According to DFT-PBEsol, In3Ga2P5 (Imm2) has a ΔH_f of -0.27 eV/atom.

At the DFT-r2SCAN level, MgAu2SnTe4 (I-4) shows a ΔH_f of -0.31 eV/atom.

According to DFT-HSE06, Cu2Al (P21/m) has a ΔH_f of -0.19 eV/atom. When Cu2Al (γ) is measured, the formation enthalpy is -68.9 kJ/mol.

According to PET-OMat-S (machine-learned potential), KNa3Cu2As2 (Pm) has a ΔH_f of -0.35 eV/atom.

According to DFT-PBEsol, NbPt (Pmma) has a ΔH_f of -0.66 eV/atom.

At the DFT (LDA) level, AgCuAl2Te4 (I-42m) shows a ΔH_f of -0.29 eV/atom.

At the DFT-PBEsol level, RbNaZrF6 (P312) shows a ΔH_f of -3.39 eV/atom.

According to MACE-MPA-0 (machine-learned potential), Hf4ZnC2P (P-6m2) has a ΔH_f of -0.88 eV/atom.

At the MACE-MPA-0 (machine-learned potential) level, Ir2ZnGe (Fm-3m) shows a ΔH_f of -0.17 eV/atom.

According to DFT-r2SCAN, Ga5AlP6 (P3m1) has a ΔH_f of -0.56 eV/atom.

According to DFT-PBEsol, FeCo3 (R-3m) has a ΔH_f of 0.05 eV/atom.

At the SevenNet-0 (machine-learned potential) level, CsKSb2O4 (C2) shows a ΔH_f of -1.55 eV/atom.

At the PBEsol+D3 level, Sr2CaSbBrCl2 (P4/mmm) shows a ΔH_f of -2.07 eV/atom.

According to TM, MgCd3Te4 (P3m1) has a ΔH_f of -0.46 eV/atom.

At the DFT-r2SCAN level, Ba2CrTeO6 (Fm-3m) shows a ΔH_f of -2.29 eV/atom.

At the BEEF-vdW level, ZrIr2Ni (P4/mmm) shows a ΔH_f of -0.63 eV/atom.

According to DFT-r2SCAN, YZrP2 (R-3m) has a ΔH_f of -1.71 eV/atom.

At the DFT-r2SCAN level, MoPt5 (Cmmm) shows a ΔH_f of -0.21 eV/atom.

At the DFT (LDA) level, PtSi2 (Pnnm) (remark: doubtful: it includes the strain energy of another functional's geometry) shows a ΔH_f of -0.47 eV/atom.

At the SevenNet-0 (machine-learned potential) level, BeTe (P42/mnm) shows a ΔH_f of -0.37 eV/atom.

At the MACE-MPA-0 (machine-learned potential) level, YCoAl2 (Cmcm) shows a ΔH_f of -0.55 eV/atom.

At the MACE-MPA-0 (machine-learned potential) level, Eu2HfZrP4 (P2/m) (remark: not the ground state) shows a ΔH_f of -1.35 eV/atom.

At the DFT (LDA) level, Nb3Al5As (C2) shows a ΔH_f of -0.34 eV/atom.

According to r2SCAN+D3(BJ), Nb3VO10 (Pm) has a ΔH_f of -2.70 eV/atom.